First-principles data

the study of a defect (r2SCAN, along one configuration coordinate) predicts that Cr replacing Sn in ZnIn2SnP4 (space group I-42m, no. 121) has a width of the defect's emission band at half its height, at 300 K of 0.24 eV and a defect's Huang-Rhys factor of 6.6.
the study of a defect (r2SCAN, along one configuration coordinate) predicts that Sb replacing Ti in ordered PbZr0.625Ti0.375O3 (space group Pm, no. 6) has a width of the defect's emission band at half its height, at 300 K of 0.60 eV and a defect's Huang-Rhys factor of 10.8.
the study of a defect (r2SCAN+rVV10, along one configuration coordinate) gives Ni on Ag's site in Ag2HgGeSe3S (space group Cm) a width of the defect's emission band at half its height, at 300 K of 0.23 eV and a defect's Huang-Rhys factor of 7.2.
the study of a defect (r2SCAN, along one configuration coordinate) gives Hg replacing Si in 24R-silicon carbide a width of the defect's emission band at half its height, at 300 K of 0.33 eV and a defect's Huang-Rhys factor of 2.4.
the study of a defect (r2SCAN, along one configuration coordinate) gives Ca replacing Sc in Sc2O3 (scandia) (space group R-3c, no. 167) a width of the defect's emission band at half its height, at 300 K of 0.70 eV and a defect's Huang-Rhys factor of 18.2.
the study of a defect (r2SCAN+rVV10, along one configuration coordinate) gives Mo replacing Cu in ordered CuGaTe1.5S0.5 (space group C2, no. 5) a width of the defect's emission band at half its height, at 300 K of 0.22 eV and a defect's Huang-Rhys factor of 7.5.
the study of a defect (r2SCAN, along one configuration coordinate) predicts that Mn on Mo's site in Zn2Mo3O8 (space group P63mc) has a width of the defect's emission band at half its height, at 300 K of 0.50 eV and a defect's Huang-Rhys factor of 11.2.
the study of a defect (r2SCAN, along one configuration coordinate) gives Ta on Te's site in Te2O5 (space group P21) a width of the defect's emission band at half its height, at 300 K of 0.65 eV and a defect's Huang-Rhys factor of 13.3.
the study of a defect (r2SCAN, along one configuration coordinate) predicts that Cr on Ni's site in Mg2Ni3O8 (space group C2/m) has a width of the defect's emission band at half its height, at 300 K of 0.34 eV and a defect's Huang-Rhys factor of 3.7.
the study of a defect (r2SCAN, along one configuration coordinate) predicts that Rh replacing Nb in LiNb3O8 (lithium triniobate) (space group P2_1/c, no. 14) has a width of the defect's emission band at half its height, at 300 K of 0.56 eV and a defect's Huang-Rhys factor of 6.5.
the study of a defect (r2SCAN, along one configuration coordinate) gives Cr replacing Ag in Ag2HgGeSeS3 (space group Cm, no. 8) a width of the defect's emission band at half its height, at 300 K of 0.26 eV and a defect's Huang-Rhys factor of 7.2.
the study of a defect (r2SCAN+rVV10, along one configuration coordinate) predicts that Cr replacing Ga in AgGaTeS (space group Cc, no. 9) has a width of the defect's emission band at half its height, at 300 K of 0.23 eV and a defect's Huang-Rhys factor of 7.7.
the study of a defect (r2SCAN, along one configuration coordinate) predicts that Mn replacing Ga in ordered Ga0.25Al0.75N (space group Pm, no. 6) has a width of the defect's emission band at half its height, at 300 K of 0.54 eV and a defect's Huang-Rhys factor of 8.5.
the study of a defect (r2SCAN+rVV10, along one configuration coordinate) predicts that Ni replacing Sn in MgIn2SnAs4 (space group I-42m, no. 121) has a width of the defect's emission band at half its height, at 300 K of 0.18 eV.
the study of a defect (r2SCAN+rVV10, along one configuration coordinate) gives N on S's site in Cd4Se3S (space group Pmn21) a width of the defect's emission band at half its height, at 300 K of 0.19 eV.
the study of a defect (r2SCAN, along one configuration coordinate) gives As replacing S in Sc2S3 (scandium sesquisulfide) (space group Fddd, no. 70) a width of the defect's emission band at half its height, at 300 K of 0.34 eV and a defect's Huang-Rhys factor of 10.2.